Computed values

Crystal	Space group	System	Method	Remark	Result
bare Mo(110)	-	reaction Hf(NMe2)4 → C8H23HfN4* + H* (by C-H scission; Hf(NMe2)4 = tetrakis(dimethylamido)hafnium) at a full inhibitor layer of pyridine (bound by pyridine → C5H4N* + ½ H2; 4.6 per nm²), 1.54 nm² cell	r2SCAN+rVV10	-	transition-state Bader charge of the reacting C atom 0.48 e; transition-state Bader charge of the reacting H atom -0.30 e
C14 HfAl2	-	-	optB88-vdW//rev-vdW-DF2	-	enthalpy of formation at 298 K (harmonic approximation) -0.429 eV atom⁻¹
indium zinc oxide (amorphous, 1 In per 2 Zn)	-	O atom (neighbours Zn at 1.91 Å (which has 4 O), Zn at 1.93 Å (4 O), In at 2.03 Å (4 O); 2.35 Å from the defect) at interstitial H (charge 0; as H on metal; nearest metals Zn at 1.8 Å, Zn at 1.8 Å, In at 3.0 Å, In at 3.1 Å and Zn at 3.2 Å)	DFT (r2SCAN)	a learned potential made the glass; the structure isn't a minimum in HSE06; this form is never the stable one in HSE06	¹⁷O isotropic hyperfine coupling constant -50.7 MHz; ¹⁷O hyperfine principal value (smallest in magnitude) -32.2 MHz; intermediate-magnitude ¹⁷O A-tensor principal component -32.5 MHz; largest-magnitude principal component of the oxygen-17 hyperfine interaction -87.3 MHz
gas-phase reaction AuMe(C2Me2) → AuMe + butyne	-	C2Me2: 2-butyne, butyne: 2-butyne	r2SCAN-D4//PBE0-D3(BJ)	this method missed its lab check	bond dissociation enthalpy at 298 K 124.3 kJ/mol
monoclinic (P21/c) Hf0.5Zr0.5O2 with Ga on 6.25% of the cation sites and F on 3.12% of the anion sites	-	stress-free, one quasi-random Hf15Zr15Ga2O62F2 cell	HSE06 on r2SCAN+rVV10 geometries	not checked against measurements	ΔE relative to the polar Pca2_1 phase -59.1 meV per formula unit
HfO2 on GaAs(001) with Ga termination	-	Hf atom (bonded to 7 O at 2.02 to 2.47 Å; 6.1 Å into the amorphous HfO2 from the interface) in a stack	PBEsol ΔSCF on HSE06 geometries	atoms' shifts narrowly missed their lab check; one small model of the interface; the frozen core made Hf's shifts 21% too large in test molecules	Hf 4f core-level shift with respect to the mean binding energy in the a-HfO2 interior 0.25 eV; initial-state Hf 4f CLS (vs. a-HfO2 interior average) 0.29 eV; total minus initial-state Hf 4f core-level shift (both relative to the mean line inside the amorphous HfO2) -0.04 eV
transition state for the gas-phase protolysis reaction GeCl4 + N2H4 → GeCl3NHNH2 + HCl	-	singlet reaction channel	ωB97X-D3(BJ)	-	r_H–Cl (forming bond) 1.69 Å; Mayer bond order between the bond-forming H and Cl atoms 0.43
Al2 Cu1	No. 140	H-N interstitial pair, theta phase, 96-site supercell, separated by 1.03 Å with 2 neighboring host atoms in common, H and N adjacent to 3 and 3 Al respectively	DFT (r2SCAN)	-	change in relaxation volume upon pair formation 4.7 Å^3; greatest distance moved by a host atom 0.80 Å; H Bader charge 0.23 e; shortest hydrogen-aluminum distance 1.91 Å; N Bader charge -2.04 e; shortest nitrogen-aluminum distance 1.89 Å
the reaction CH3CHCH* + O* → CH3CHC* + OH* on Co(0001)	-	-	rev-vdW-DF2	not checked against measurements	ΔE of reaction with adsorbates at infinite separation 0.00 eV
a-In–Ga–Zn–O with cation ratio In:Ga:Zn = 1:1:4	-	Zn atom (bonded to 4 O; 3.13 Å from the defect) at interstitial H (charge +1; as a hydroxyl; nearest metals Zn at 2.4 Å, Ga at 2.5 Å, Zn at 2.7 Å, Zn at 2.7 Å and Zn at 2.7 Å)	LAK on r2SCAN geometries	such values missed their lab check; a learned potential made the glass; includes a lasting rearrangement of the glass	QCC C_Q for Zn-67 33.4 MHz
SrTiO3 (perovskite, 4 f.u.) with Al-for-Ti substitution (×1) and interstitial H (×1)	-	lowest-energy configuration found, zero stress, space group P1, pseudocubic axes with a ≤ b ≤ c	PBEsol on r2SCAN+rVV10 geometries	not checked against measurements	average BEC of Sr along a 2.55 e; average Born dynamical charge of Sr along b 2.54 e; average c-axis Born charge of strontium 2.62 e; average BEC of Ti along a 6.18 e; average Born dynamical charge of Ti along b 6.53 e; average c-axis Born charge of titanium 5.93 e
clean W(110)	-	ordered monolayer of the alkyne C12H5F17 (R-C≡CH → RCC* + ½ H2, R = 1H,1H,2H,2H-perfluorodecyl), packing density 2.83 molecules/nm², 1 per supercell	r2SCAN+rVV10 on rev-vdW-DF2 geometries	not checked against measurements	SAM formation energy per molecule vs the unfunctionalized surface and gas-phase precursor (negative if exothermic) -4.89 eV; work function of the unfunctionalized surface 5.03 eV
homogeneous gas reaction in which In(CH3)3 and SiH2Cl2 swap ligands to yield In(CH3)2Cl and SiH2ClCH3	-	-	ωB97M-V//ωB97X-D3(BJ)	not checked against measurements	H(products) − H(reactants) at 298 K -75.6 kJ/mol; ΔG of reaction at 100 °C and 1 bar -73.8 kJ/mol; ΔG of reaction at 200 °C and 1 bar -73.6 kJ/mol; ΔG of reaction at 300 °C and 1 bar -73.4 kJ/mol; ΔG of reaction at 400 °C and 1 bar -73.2 kJ/mol
wurtzite AlN co-doped with Mg (25% of cation sites) and Ta (12.5% of cation sites)	-	(0001) layer biaxially strained by -2%, one quasi-random Al30Mg12Ta6N48 structure, one polar domain	DFT (LDA)	the same calculation in r2SCAN+rVV10 missed its lab check	d33,f (clamped film, out-of-plane) 6.21 pm/V
[Cu(N2H4)(H2O)5]²⁺(aq)	-	octahedral, doublet, ligand bound by 1 amine N; ligand, in any protonation state: hydrazine	ωB97M-V/SMD//B3LYP-D4 with 12 explicit outer waters	-	total IAO charge on the outer water molecules 0.45 e
Ga1 N1	-	oxygen–phosphorus defect pair (ON–PN), charge +1, atom: P with 4 Ga at 2.20 to 2.21 Å, part of the defect	r2SCAN ΔSCF	such values missed their lab check, which had only other elements	P 2p XPS chemical shift vs. P on the Ga site (q = +2) -5.65 eV; initial-state contribution to the P 2p core-level shift relative to substitutional P on the Ga site in charge state +2 -5.20 eV; final-state screening term in ΔE_B(P 2p) relative to P_Ga(q = +2) -0.45 eV
O2 Si1	No. 152	trigonal α-quartz lattice, stretched along [10-11], other strains unconstrained	DFT-PBEsol	the indices depend on the axes' setting, which may be turned 180° about c from the usual one	true stress in tension at 27.5% strain 43.0 GPa; true stress in tension at 30% strain 45.8 GPa; true stress in tension at 32.5% strain 46.9 GPa; true stress in tension at 35% strain 46.3 GPa; true stress in tension at 37.5% strain 43.8 GPa
product complex of the gas-phase ligand exchange Ir(acac)(CO)2 + AlH(CH3)2 → IrH(CO)2 + Al(acac)(CH3)2	-	singlet; acac: acetylacetonate	r2SCAN-D4//ωB97X-D3(BJ)	not checked against measurements	298 K enthalpy referenced to the isolated reactants -187.0 kJ/mol
Hf-substituted perovskite SrTiO3 (1 Hf on Ti sites per 4 formula units)	-	epitaxial (110) film, 0% misfit strain, single-domain P1 phase, pseudocubic frame with a ≤ b, at 0 K and constant strain	DFT-PBEsol	the same calculation in r2SCAN+rVV10 missed its lab check; a very soft mode makes the permittivity uncertain normal to the film; for one orientation of the dopants; the cell is polar, so this may be a frozen ferroelectric's response; omits the quantum motion that keeps real SrTiO3 non-polar	static relative permittivity ε_r (lowest principal value) 54.0; intermediate principal static dielectric constant 80.4; largest principal static dielectric constant 102
clean Cu(111)	-	reaction Ru(EtCp)2 → C14H17Ru* + H* (by C-H scission; Ru(EtCp)2 = bis(ethylcyclopentadienyl)ruthenium) at a full inhibitor layer of 1-octanethiol (bound by OctSH → C8H17S* + ½ H2; 6.1 per nm²), less one molecule per cell,, 1.48 nm² slab cell, gas phase at 10 Pa	transition-state theory on r2SCAN+rVV10	not checked against measurements; a structure isn't fully relaxed; from a constrained structure, not a true saddle; the final products' energy is unknown; with estimated vibrations	log10 of the net rate per site in s⁻¹ at 150 °C, ignoring competing reactions -37.3; log10 of the net rate per site in s⁻¹ at 250 °C, ignoring competing reactions -30.3; log10 of the net rate per site in s⁻¹ at 350 °C, ignoring competing reactions -25.5
(2×2)-O/Ru(0001) (0.25 ML, hcp hollow)	-	C atom (bonded to 2 H and 2 C; 1.5 Å above the adsorbate-free surface's top heavy atom) of intact adsorbed butanal, at a coverage of 0.99/nm²	RPBE ΔSCF on r2SCAN+rVV10 geometries	its lab check passed, but had no case like this	BE(C 1s) relative to the Fermi edge with single-line experimental calibration 284.29 eV
aqueous half-reaction [SnF3(OH)(H2O)2] + 2 e⁻ ⇌ [SnF3(OH)]²⁻ + 2 H2O	-	-	DLPNO-CCSD(T)/CBS//B3LYP-D4 plus ωB97M-V/SMD solvation with no outer waters and a literature proton hydration energy	the same calculation in ωB97M-V/SMD missed its lab check; the method's mean absolute error on like measurements is 0.29 V	standard electrode potential relative to the standard hydrogen electrode (SHE) -0.42 V
gaseous GeH2(NMe3)	-	name: dihydrido(trimethylamine)germanium	ωB97M-V//ωB97X-D3(BJ)	-	Ge(4p) character of the attached electron's orbital after anion fragmentation 99 %; RMS radius of the excess-electron orbital in the fragmented anion 2.0 Å
gaseous TaCl5(CO)⁻	-	doublet, anion of: carbonylpentachlorotantalum	ωB97X-D3(BJ)	-	minimum center–ligand bond length r(Ta–Cl) 2.359 Å; longest Ta–Cl distance from the central atom to a ligand 2.408 Å; distance between Ta and C 2.211 Å; minimum C-Ta-Cl angle 78 deg; max. bond angle C-Ta-Cl 180 deg; minimum Cl-Ta-Cl angle 90 deg
the gas-phase dissociation SnCl3(OCH2CF3)⁺ → SnCl2(OCH2CF3) + Cl⁺	-	-	ωB97M-V//ωB97X-D3(BJ)	not checked against measurements	ΔE of dissociation at 0 K 6.06 eV
pristine CoSi2(111) terminated by a complete Si–Co–Si triple layer	-	surface Co atom (bonded to 7 Si, and to S of the adsorbate; 0.7 Å below the adsorbate-free surface's top heavy atom) beside reacted COS (split into CO (on Co) and S (on Co and Si)), at a coverage of 0.91/nm²	r2SCAN on r2SCAN+rVV10 geometries	other products may be lower	Co Bader charge (ground state) -1.02 e; Bader charge on core-ionised Co, counting the hole's positive charge -0.75 e
V_O in low-density a-InGaZnO4 (5.24 g/cm³)	-	realization no. 4 of the 168-atom cell	DFT (r2SCAN)	a learned potential made the glass; not checked against measurements; the RPA puts such levels lower in energy	E_C − ε(+2/0) with each charge state at its lowest-energy site -0.37 eV
decomposition of surface-bound SiFCH3 to surface-bound CH3 and SiF on silicon-terminated NiSi2(111)	-	-	RPBE//rev-vdW-DF2	-	forward activation barrier from the adsorbed reactant 1.32 eV
gas-phase dissociative electron attachment e⁻ + AlMe2F → AlMe2 + F⁻	-	-	CCSD(T)//ωB97X-D3(BJ)	not checked against measurements	thermochemical reaction threshold ΔE(0 K) 3.62 eV
oxygen on carbon's site in a stack of monoclinic HfO2(001) sandwiched between Ti3AlC(001) electrodes	-	2.1 angstrom beneath interface no. 1 within the electrode, bonding partners 6 Ti, 7.5×10¹³ per square centimetre	DFT-PBEsol	one site in one model; not checked against measurements	formation energy at the electrode's Fermi level (against O2 molecules and graphite) -3.41 eV
decomposition of surface-bound CH3CHCHCH2 to surface-bound CH2CHCHCH2 and hydrogen adatom on Rh(211)	-	-	rev-vdW-DF2	not checked against measurements	ΔE of reaction with adsorbates at infinite separation -0.36 eV
the gas-phase dissociative ionization e⁻ + Si(O)MeF → Si(O)Me + F⁺ + 2 e⁻	-	-	B2GP-PLYP-D3(BJ)//ωB97X-D3(BJ)	not checked against measurements	thermochemical reaction threshold ΔE(0 K) 23.74 eV